Calculated properties

- the reaction H2O* → OH* + H* on Ru(10-15) precovered with 1.8 (Cp) per nm², 1.69 nm² cell: rev-vdW-DF2 (remark: this method missed its lab check on clean surfaces' barriers; any barrier to entering the layer is left out) transition-state level on the energy profile, with the gas-phase reactant as zero -0.06 eV
- the reaction N2H4* → 2 NH2* on Mo(110) precovered with 3.6 PF3 per nm², 1.12 nm² cell: rev-vdW-DF2 (remark: this method missed its lab check on clean surfaces' barriers; any barrier to entering the layer is left out) transition-state level on the energy profile, with the gas-phase reactant as zero -1.97 eV
- adsorbed HCOOH → adsorbed HCOO + adsorbed H on Rh(111) bearing 2.5 Me-amd ligands per nm², 1.57 nm² cell, Me-amd: N,N'-dimethylacetamidinate: r2SCAN+rVV10//rev-vdW-DF2 (remark: the same calculation in rev-vdW-DF2 missed its lab check on clean surfaces' barriers; any barrier to entering the layer is left out; the slab's lower magnetic state isn't used) transition-state level on the energy profile, with the gas-phase reactant as zero -0.65 eV